DFT results

Within HSE06, amorphous InGaZnO₄ (quenching rate = 270 K/ps) with one O atom replaced by N (first shell of the O site before the defect is introduced: Ga at 1.82 Å, In at 2.14 and 2.32 Å) (remark: a learned potential made the glass; not checked against measurements, and a related check on crystals missed; one site in one model) is found to have a reaction energy of filling the O vacancy (negative if favourable) (from ½N2, charge 0 when empty and -1 when filled, Fermi level at the conduction band minimum) of 0.47 eV and a reaction energy of filling the O vacancy (negative if favourable) (from ½N2, charge +2 when empty and -1 when filled, Fermi level at the conduction band minimum) of 0.58 eV.
The reaction MoOCl3* + H2 → MoHOCl2* + HCl on OH-terminated a-HfO₂ (6.7 groups/nm²) with MoOCl₄ dissociatively chemisorbed as MoOCl₃* + Cl* (10 Pa gas pressure, 1.19 nm² cell) was studied in transition-state theory on ωB97M-V//r2SCAN+rVV10 (remark: not checked against measurements; a lower path may exist; one patch of a glass that a learned potential made; other bonds change too; the precursor's own reaction is doubtful; the reference surface relaxed to a lower form), where its log10 of the net rate per site in s⁻¹, ignoring competing reactions (150 °C) equals -14.3, its log10 of the net rate per site in s⁻¹, ignoring competing reactions (250 °C) equals -11.1, its log10 of the net rate per site in s⁻¹, ignoring competing reactions (350 °C) equals -8.9 and its log10 of the net rate per site in s⁻¹, ignoring competing reactions (450 °C) equals -7.3.
hydrolytic Si–N scission mediated by aqueous H₃PO₄ in a Si(NH₂)₂(OH)-NHSiH₃ cluster representing silicon nitride (3 extra explicit H2O, [etchant] = 1 M, associative pathway) was studied in PBE0-D3(BJ)/SMD//B3LYP-D4 (remark: this method missed its lab check; the change with temperature is unreliable; probably overstates the barrier, as another protonated group would leave first; ωB97M-V's Si-N barriers are far below those from measured etch rates), where its log10 of the Eyring rate per bond in s⁻¹ (80 °C, 1 mol/L of etchant) equals 6.0 and its log10 of the Eyring rate per bond in s⁻¹ (160 °C, 1 mol/L of etchant) equals 7.3.
Within LDA on r2SCAN geometries, the prismatic stacking fault (PSF) on the (112̄0) plane of InN (indium mononitride) (space group P6₃mc) (displacement vector 1/2[11̄01]) (remark: not checked against measurements) is found to have a fault energy of 675 mJ/m².
Within optB88-vdW//rev-vdW-DF2, the dehydrogenation of H₂O₂* to OOH* by adsorbed N,N'-dimethylacetamidinate to form the adsorbed amidine on Rh(111) (HMe-amd: N,N'-dimethylacetamidine, Me-amd: N,N'-dimethylacetamidinate) (remark: not checked against measurements; a bond is so stretched that an adsorbate may be little more than its pieces) is found to have a reaction energy (each species adsorbed separately) of -0.17 eV.
Within transition-state theory on r2SCAN+rVV10, bis(cyclopentadienyl)ruthenium adsorbed on a full inhibitor layer of (dimethylamino)trimethylsilane (bound by SiMe3(NMe2) + H* → SiC3H9* + C2H7N; 2.8 per nm²), less one molecule per cell, on amorphous SiO₂ with 4.1 OH/nm² (10 Pa gas pressure, 1.45 nm² cell) (remark: not checked against measurements; one patch of a glass that a learned potential made; the slab has a lower form; with estimated vibrations) is found to have a log10 of the equilibrium fractional coverage by the intact molecule, ignoring reactions (250 °C) of -6.5.
the reaction AlH2(acac)* → AlH2* + acac* on Ir(111) (acac: acetylacetonate) was studied in harmonic transition-state theory on r2SCAN+rVV10//rev-vdW-DF2 (remark: the same calculation in rev-vdW-DF2 missed its lab check on barriers; a bond is so stretched that an adsorbate may be little more than its pieces; the path may rise further; the barrier may be far too high, as the path may not begin at the reactant's lowest pose; only an estimate, as no saddle converged), where its log10 of the forward rate constant in s⁻¹ (200 °C) equals -29.3, its log10 of the forward rate constant in s⁻¹ (300 °C) equals -22.2, its log10 of the forward rate constant in s⁻¹ (400 °C) equals -17.2 and its log10 of the backward rate constant in s⁻¹ (300 °C, per site at unit coverages) equals -8.3.
a free-standing ZrO₂ slab (parent phase: polar orthorhombic Pca21, orientation: (111), cation layers: 5) (c as polar axis, peroxo groups on both surfaces from 1 additional O per 46 Å² on each) was studied in PBEsol on r2SCAN+rVV10 geometries (remark: not checked against measurements; it may have no barrier to the lower form; only metastable), where its vacuum level at the polarization's positive face minus that at its negative face equals -1.69 eV.